compound, space group, case, method, remark, substitutional energy [eV]
Al3GaN4, Pm-3m, "Zn substituting for Ga, 1 in 4", PBEsol, -, 1.68
IrZr2, "I4/mcm, tetragonal", "Cu-on-Ir substitution, 1 in 8", PBEsol, -, 1.60
Mo7Ti, "Cmmm, orthorhombic", "Nb-on-Ti substitution, 1 in 4", MACE-MPA-0 (machine-learned potential), -, 0.32
WZrC2, "R-3m, rhombohedral", "Hf-on-Zr substitution, 1 in 7", MACE-MPA-0 (machine-learned potential), -, -0.24
CdZn2Mg3O6, "P31m, trigonal", "Li-on-Zn substitution, 1 in 6", r2SCAN, -, 1.20
WMoTe4, P-6m2, "Se substituting for Te (next to 3 W), 1 in 16", PET-MAD-S 1.6 (machine-learned potential), doubtful: it includes the strain energy of another functional's geometry, -0.68
BiTiLa2O6, "R3, rhombohedral", "Zr-on-Ti substitution, 1 in 4", RPBE, doubtful: it includes the strain energy of another functional's geometry, -0.87
ordered Ta0.5Nb0.5P, "Imm2, orthorhombic", "Ti-on-Ta substitution, 1 in 9", PBE, doubtful: it includes the strain energy of another functional's geometry, -0.31
cesium fluorosilicate, "Fm-3m, cubic", "Ge-on-Si substitution, 1 in 4", PET-OMat-S+D3(BJ) (machine-learned potential), -, 3.45
ordered Mg0.75Zn0.25O, "Cmmm, orthorhombic", "Au-on-Zn substitution, 1 in 4", PBE+D3(BJ), doubtful: it includes the strain energy of another functional's geometry, 5.21
Cd3Se2Te, P3m1, "S substituting for Se (site 1 of 2), 1 in 18", PBEsol, -, -0.05
NiFeB, "Amm2, orthorhombic", "Pt-on-Ni substitution (site 2 of 3), 1 in 8", PET-OMat-S (machine-learned potential), -, 0.51
Y2GeSiO7, "Cm, monoclinic", "F-on-O substitution (site 5 of 5), 1 in 21", LDA, doubtful: it includes the strain energy of another functional's geometry, 2.05
osmium diselenide, "Pa-3, cubic", "Br-on-Se substitution, 1 in 16", MACE-MPA-0 (machine-learned potential), -, 0.95
ordered Sc0.5Al0.5N, "P3m1, trigonal", "C-on-N substitution (site 2 of 6), 1 in 18", PBEsol, -, 5.11
cristobalite-type germania, "P4_12_12, tetragonal", "F-on-O substitution, 1 in 16", r2SCAN, doubtful: it includes the strain energy of another functional's geometry, 0.99
SnGe2SiO8, C2/m, "Ga substituting for Sn, 1 in 4", PBEsol, -, 0.62
ScMg2, "P6_3/mmc, hexagonal", "Li-on-Mg substitution, 1 in 16", PBEsol, -, 0.17
NbW2CN2, P-6m2, "Ta substituting for W, under -2.4% of biaxial strain in the (0001) plane (on the ordered crystal's own axes), 1 in 8", PBE, doubtful: it includes the strain energy of another functional's geometry, -1.39
L12 LaSn3, Pm-3m, "Sb substituting for Sn, 1 in 24", rSCAN, -, -0.15
laitakarite (Bi4Se3), "R-3m, rhombohedral", "S-on-Se substitution (3-fold site), 1 in 12", r2SCAN+D3(BJ), doubtful: it includes the strain energy of another functional's geometry, 0.02
In3Lu, "Pm-3m, cubic", "Zr-on-Lu substitution, 1 in 8", PBEsol, -, 0.46
NiCo3Si8, "Pm-3m, cubic", "Al-on-Si substitution, 1 in 16", r2SCAN, doubtful: it includes the strain energy of another functional's geometry, 0.04
La3Si2, "P4/mbm, tetragonal", "Sr-on-La substitution (4-fold site), 1 in 18", PET-OMAD-S (machine-learned potential), -, 0.30
Ca3CTe, "Pm-3m, cubic", "Br-on-Te substitution, 1 in 7", MACE-MPA-0 (machine-learned potential), -, 1.02
ScGaAlInO6, R3, "Pb substituting for Sc, 1 in 4", r2SCAN+rVV10, -, 7.81
ordered Mg0.5Cd0.5S, "R-3m, rhombohedral", "Al-on-Cd substitution, 1 in 7", r2SCAN, -, 0.30
MoSiC2, "P-4m2, tetragonal", "P-on-Mo substitution, 1 in 8", MACE-MPA-0 (machine-learned potential), -, -0.21
CuPt-ordered Ga0.5Al0.5As, -, "Si-on-Ga substitution, 1 in 7", PBE, -, 1.44
W, Im-3m, "Fe substituting for W, 1 in 32", PBEsol, -, 0.78
Na2HCl, R-3m, "S substituting for Cl, under -0.8% of biaxial strain in the (0001) plane ({111} on the underlying cubic axes), 1 in 7", PET-OMat-S+D3(BJ) (machine-learned potential), -, 2.82
FeBi2LaO6, "R3, rhombohedral", "Cd-on-Bi substitution (6-fold site), 1 in 6", PBE, doubtful: it includes the strain energy of another functional's geometry, 0.49